DFT results

At the transition-state theory on rev-vdW-DF2//r2SCAN+rVV10 level, the reaction HfCl4 → HfCl3* + Cl* at a full inhibitor layer of isopropanol (bound by iPrOH → C3H7O* + ½ H2; 4.0 per nm²) on bare (110) face of tungsten (cell footprint 1.48 nm², gas pressure set to 10 Pa) (remark: not checked against measurements; from a constrained structure, not a true saddle; the inhibitors move aside, over an unknown barrier; the top may be a constrained point on the way into the layer; with estimated vibrations) shows an Arrhenius activation energy of the surface reaction starting from the adsorbed state at 250 °C of 1.08 eV, a log k (base 10, k in s⁻¹) for the surface reaction from the adsorbed state at 250 °C of 1.7, a log10 of the reverse rate constant in s⁻¹ at 250 °C of -1.1 and a log10 of forward reaction events per site per second at 250 °C, disregarding the reverse reaction of -8.6. According to transition-state theory on HSE06-D3(BJ)//r2SCAN+rVV10, the reaction O-H* + Mo(cht)(CO)3 → O-Mo(CO)3(cht·H)* (Mo(cht)(CO)3 = tricarbonyl(cycloheptatriene)molybdenum) at a full inhibitor layer of (dimethylamino)trimethylsilane (bound by SiMe3(NMe2) + H* → SiC3H9* + C2H7N; 2.8 per nm²), less one molecule per cell, on OH-terminated amorphous SiO2 (4.1 OH nm⁻²) (cell footprint 1.45 nm², gas pressure set to 10 Pa) (remark: not checked against measurements; from a constrained structure, not a true saddle; one patch of a glass that a learned potential made; the slab has a lower form; with estimated vibrations) has an Arrhenius activation energy of the surface reaction starting from the adsorbed state at 250 °C of 1.50 eV, a log k (base 10, k in s⁻¹) for the surface reaction from the adsorbed state at 250 °C of -1.9, a log10 of the reverse rate constant in s⁻¹ at 250 °C of 5.5 and a log10 of forward reaction events per site per second at 250 °C, disregarding the reverse reaction of -8.7. According to transition-state theory on rev-vdW-DF2//r2SCAN+rVV10, the reaction Hf(NMe2)4 → C8H23HfN4* + H* (by C-H scission; Hf(NMe2)4 = tetrakis(dimethylamido)hafnium) at a full inhibitor layer of trimethoxy(propyl)silane (bound by Si(nPr)(OMe)3 → SiC6H15O3* + ½ H2; 1.9 per nm²), less one molecule per cell, on bare (0001) face of ruthenium (cell footprint 1.57 nm², gas pressure set to 10 Pa) (remark: not checked against measurements; an unconfirmed saddle; with estimated vibrations) has an Arrhenius activation energy of the surface reaction starting from the adsorbed state at 250 °C of 0.24 eV, a log k (base 10, k in s⁻¹) for the surface reaction from the adsorbed state at 250 °C of 10.8, a log10 of the reverse rate constant in s⁻¹ at 250 °C of 5.6 and a log10 of the reaction probability at 250 °C of 0.0. At the transition-state theory on HSE06-D3(BJ)//r2SCAN+rVV10 level, the reaction WF6 → WF5* + F* at a full inhibitor layer of acetic acid (bound by AcOH + NH2* → C2H3O2* + NH3; 4.3 per nm²) on amorphous Si3N4 with surface densities of 4.3 NH2 and 4.3 NH per nm² (cell footprint 1.16 nm², gas pressure set to 10 Pa) (remark: not checked against measurements; its edge-sharing tetrahedra may be unusually reactive; one patch of a glass that a learned potential made; the slab has a lower form; with estimated vibrations) shows an Arrhenius activation energy of the surface reaction starting from the adsorbed state at 400 °C of 0.40 eV, a log k (base 10, k in s⁻¹) for the surface reaction from the adsorbed state at 400 °C of 8.9, a log10 of the reverse rate constant in s⁻¹ at 400 °C of 7.1 and a log10 of forward reaction events per site per second at 400 °C, disregarding the reverse reaction of 0.1. According to transition-state theory on r2SCAN+rVV10, the reaction AsH3 → AsH2* + H* (with the H going to the surface's O) on OH-terminated amorphous Al2O3 (7.2 OH nm⁻²) (cell footprint 1.11 nm², gas pressure set to 10 Pa) (remark: this method missed its lab check on sticking probabilities; a lower path may exist; one patch of a glass that a learned potential made; the slab has a lower form) has an Arrhenius activation energy of the surface reaction starting from the adsorbed state at 250 °C of 1.21 eV, a log₁₀ of the Arrhenius prefactor for the surface reaction starting from the adsorbed state, in s⁻¹, at 250 °C of 12.6, a log k (base 10, k in s⁻¹) for the surface reaction from the adsorbed state at 250 °C of 0.9, a log10 of the reverse rate constant in s⁻¹ at 250 °C of 5.6 and a log10 of forward reaction events per site per second at 250 °C, disregarding the reverse reaction of -7.0.